Crystal & Space group & System & Method & Remark & Result \\
\hline
OH-terminated amorphous SiO$_2$ (4.1 OH nm⁻²) & - & band of the bend of OH bonded to Si (mixed with the bend of OH bonded to Ru and Si; the lower in wavenumber of 2 such; one mode per cell) at the reacting site before the step O-H* + O-Ru(EtCp)* → (O)2Ru* + EtCpH (earlier: Ru(EtCp)(dmpd) binds at O-H and loses dmpd as Hdmpd; dmpd = 2,4-dimethylpentadienyl), supercell cross-section 1.5 nm² & r2SCAN+rVV10 & such values missed their lab check in r2SCAN+rVV10; one small patch, and a learned potential made the glass & harmonic wavenumber 966 cm-1 \\
In at the Rh(111)/α-quartz SiO$_2$(0001) coincidence interface with O-terminated SiO$_2$ & - & Γ = 1/0.81 atoms/nm², 13:4 interface supercell, twisted by 13.9°, SiO$_2$ lattice strained -1.5% and -1.5% & DFT-r2SCAN & not checked against measurements; an idealized interface, with no sites tried inside the SiO2 & segregation energy from a substitutional site in bulk Rh (negative if bound) (most stable site) -1.15 eV \\
AlAs & - & hydrogen–silicon complex (H$_{i}$–Si$_{Al}$), charge state 0 & DFT-r2SCAN & such values missed their lab check, which had only other elements; one k-point can split like atoms by about 0.3 eV & initial-state Al 2p binding-energy shift from the perfect crystal (mean over 3 atoms 3.0 Å from the defect's centre) 0.00 eV; initial-state Al 2p binding-energy shift from the perfect crystal (mean over 4 atoms 4.3 Å from the defect's centre) 0.06 eV; initial-state Al 2p binding-energy shift from the perfect crystal (mean over 3 atoms 5.2 Å from the defect's centre) -0.07 eV \\
Mo(N(CH$_3$)$_2$)4* → Mo(CH$_3$NCH$_2$)(N(CH$_3$)$_2$)3* + H* on O-precovered Mo(321) (10.8 O/nm²) & - & cell cross-section 1.67 nm^2 & harmonic transition-state theory on optB88-vdW//rev-vdW-DF2 & the same calculation in rev-vdW-DF2 missed its lab check on clean surfaces' barriers; the layer rearranges into a higher form than its reference, and a lower one may exist; may be too fast, as any rise to the separated fragments isn't counted & log10 of the forward rate constant in s⁻¹ (200 °C) 7.3; log10 of the forward rate constant in s⁻¹ (300 °C) 8.2; log10 of the forward rate constant in s⁻¹ (400 °C) 8.9; log10 of the reaction probability per collision from the gas (300 °C, if the layer doesn't block it) 0.0 \\
monoclinic HfO$_2$ & - & silver substitutional on hafnium & DFT-HSE06 & - & displacement of the Ag atom from the lattice site (charge +1) 0.64 Å \\
initially bare TiN(100), with N replaced by 2 O at 8.4 per nm² & - & recoil ejection of TiO from the surface, one trajectory at a recoil energy of 12.57 eV, collective outward-normal kick to TiO including bridging ligands, 1 Ti-N, 3 Ti-O and 2 O-Ti surface bonds, Ti 2.55 Å below the highest atom, 0.71 nm² cell, 0 K & r2SCAN molecular dynamics & - & magnetic moment within the TiO's atomic spheres (at 99.55 fs) 1.20 μB; magnetic moment within the TiO's atomic spheres (at 127.61 fs) 1.18 μB; magnetic moment within the TiO's atomic spheres (at 155.68 fs) 1.16 μB; magnetic moment within the TiO's atomic spheres (at 189.37 fs) 1.16 μB \\
initially clean amorphous Al$_2$O$_3$ with 5.4 O atoms per nm² each replaced by 2 Br & - & 1.11 nm^2 surface supercell & r2SCAN+rVV10 & a rebuilt layer, which a real surface needn't reach; from a provisional projection; one patch of a glass that a learned potential made; the slab may be too thin & mean ICOHP of the intact back bonds to O before the modification (surface Al bonded to 1 Br of the added atoms) -5.68 eV; mean ICOHP of the intact back bonds to O after the modification (surface Al bonded to 1 Br of the added atoms) -4.76 eV \\
gaseous BMe2(StBu) & - & name: (tert-butanethiolato)dimethylborane & binary-encounter-Bethe (BEB) theory on G0W0 levels//ωB97X-D3(BJ) & this method missed its lab check & peak total electron-impact ionization cross section 24.3 Å² \\
Ge & - & sulfur-vacancy complex (V$_{Ge}$–S$_{Ge}$), net spin moment: 1 μB for charge -1, 0 μB for charge -2 & DD-r2SCAN & less sure for a partly filled level; depends on the cell's size & transition level above valence band (-1/-2) 0.44 eV; transition level below conduction band (-1/-2) 0.26 eV \\
interstitial C atom close to the interface between SiO$_2$ and 4H-SiC(1-100) & - & 1.0 Å into the amorphous SiO2 from interface 2, bonded to 1 C + 3 Si at charge +2, bonded to 1 C + 2 Si at charge -2, Fermi level at the VBM of 4H-SiC, against graphite & DFT-r2SCAN & one site in one model; not checked against measurements & formation energy (charge +1) 1.40 eV; formation energy (charge -1) 4.56 eV \\
cubic GaAl$_3$P$_4$ & No. 215 & manganese substitutional on gallium, ordered alloy & r2SCAN with HSE06 band edges & such peaks were too low in GaN; this method missed its lab check on levels & emission peak if radiative (electron capture at charge 0) 1.30 eV \\
fluorine-on-oxygen substitutional defect in InGaZnO$_4$ (amorphous, low density, 4.75 g/cm³) & - & O site with Ga–O = 1.83 Å and In–O = 2.10, 2.21 Å before defect formation & DFT-HSE06 & a learned potential made the glass; not checked against measurements; one site in one model & Fermi level, counted upwards from the conduction band minimum, at which the ion takes two electrons and parts into a neutral O vacancy and a distant ion (charge +1) 0.14 eV \\
amorphous In-Ga oxide (In:Ga = 1:2) & - & Ga atom (bonded to 6 O; 3.71 Å from the defect) at an O vacancy (charge +2; the missing O was bonded to 1 In and 2 Ga; nearest metals Ga at 1.7 Å, Ga at 2.0 Å, In at 2.5 Å, Ga at 3.0 Å and Ga at 3.0 Å) & LAK on r2SCAN geometries & such values missed their lab check; a learned potential made the glass & quadrupole coupling C_Q of ⁷¹Ga -12.0 MHz \\
AlN & P63mc & interstitial H at the threading mixed (a+c) dislocation, Burgers vector 1/3⟨11-23⟩, line along [0001], glide plane (1-100), lowest core structure found, one defect per 10.0 Å of line & DFT-r2SCAN & this method missed its lab check in Si; may not be converged with the cell's size & binding energy to the dislocation (positive if they attract, Fermi level 0.9 eV above the valence band) 2.26 eV; binding energy to the dislocation (positive if they attract, Fermi level 3.58 eV above the valence band) 2.23 eV \\
rutile GeO$_2$ & No. 136 & rhodium substitutional on germanium, most stable geometry for each charge state & DD-r2SCAN & not checked against measurements & transition level above valence band (+1/0) 1.14 eV; pressure coefficient of the transition level's height above the valence band (+1/0) 0 meV/GPa; pressure coefficient of the transition level's depth below the conduction band (+1/0) 52 meV/GPa \\
Ti2CN & I41/amd & In migration by the interstitial mechanism, an ordered alloy & PBEsol on r2SCAN geometries & not checked against measurements & migration barrier (along [100]) 2.28 eV; migration barrier (within the (001) plane) 2.47 eV; migration barrier (in all three dimensions) 2.70 eV; solution energy at the highest saddle (against bulk In) 14.56 eV; energy of the true interstitial above the lowest form, where it takes a host atom's site 1.69 eV; migration barrier as a true interstitial, never resting on a host atom's site 0.59 eV \\
clean MgO(100) & - & one impact of a neutral 15 eV Ar atom, θ = 0°, impact parameters 1.09 Å to the topmost O and 1.11 Å to the topmost Mg, T = 0 K, depth z positive into the slab from the highest host atom, z < 0 above it & r2SCAN molecular dynamics & the total energy wasn't well conserved; one trajectory, not a mean & kinetic energy of the projectile (at 1.3 fs) 15.04 eV; kinetic energy of the projectile (at 8.9 fs) 15.05 eV; kinetic energy of the projectile (at 16.6 fs) 14.88 eV; kinetic energy of the projectile (at 24.3 fs) 13.41 eV; kinetic energy of the projectile (at 33.2 fs) 6.63 eV; kinetic energy of the projectile (at 35.5 fs) 4.49 eV \\
amorphous Ga-Zn oxide (Ga:Zn = 5:1) & - & Ga atom (bonded to 4 O at 1.82 to 1.89 Å), defect-free, quenched sample 4 & LAK on r2SCAN geometries & such values missed their lab check; a learned potential made the glass & quadrupole coupling C_Q of ⁷¹Ga -14.6 MHz \\
orthorhombic TiSi$_2$ & No. 63 & C49, axes ordered a < c < b, [010] uniaxial tension, transverse and shear stresses relaxed & DFT-r2SCAN & - & transverse strain (perpendicular to the load and to [100], at 26.2% tensile strain) -3.9 %; transverse strain (perpendicular to the load and to [100], at 27.5% tensile strain) -4.4 % \\
Ta diffusion along the coincidence interface of Ru(0001) with Ta-terminated WC-type TaN(0001) & - & matched at 16:13 surface cells, rotated by 13.9°, TaN strained by 2.2% and 2.2% & RPBE & the same calculation in r2SCAN missed its lab check; an idealized interface; metastable, as the host can rebuild around the defect & migration barrier of the pair of substitutional Ta and a vacancy on Ru sites (along [2-1-10]) 2.35 eV; migration barrier of the pair of substitutional Ta and a vacancy on Ru sites (along [01-10]) 2.35 eV \\
single Co adatom on a coherently strained Mo bilayer on a substrate of Ru(0001) & - & - & r2SCAN+rVV10 & this method missed its lab check on metal adatoms; functionals disagree on its spin; the added element's arrangement is assumed & adsorption energy from the free atom (negative if bound) -4.175 eV \\
*CH$_2$NH$_2$ decomposition to *CH$_2$ + *NH$_2$ over the Ni/Si-terminated (010) facet of NiSi (lattice constants b < a < c) & - & - & optB88-vdW//rev-vdW-DF2 & the same calculation in rev-vdW-DF2 missed its lab check & activation barrier from the adsorbed reactant 1.16 eV \\
GaN & No. 186 & ordered alloy formed by replacing 1 out of every 4 Ga atoms with Sc, WZ, Ga$_3$ScN$_4$ cell, P3m1, net charge 0, full Sc (0001) planes, pure shear on the (10-10)[-12-10] slip system, other σ$_{ij}$ relaxed & DFT-r2SCAN & a metastable form, as the cell has a lower one with no load & volume change (at 1.4% shear strain) 0.0 %; volume change (at 3.5% shear strain) 0.0 %; volume change (at 7% shear strain) -0.1 %; volume change (at 10.5% shear strain) -0.3 %; volume change (at 14% shear strain) -0.6 %; volume change (at 17.5% shear strain) -1.0 % \\
Si(100)-(2×1), with one F on each dimer atom & - & etch step (*Si)CF3 → *SiF + CF2(g) (CF2 leaving; once the site has reacted with 2 F2; C in place of the reacting Si atom), 1.18 nm² cell & rev-vdW-DF2//r2SCAN+rVV10 & r2SCAN+rVV10 missed its lab check on barriers; a lower path may exist; other bonds change too; the saddle covers only part of the step & activation barrier (from an intermediate) 1.31 eV \\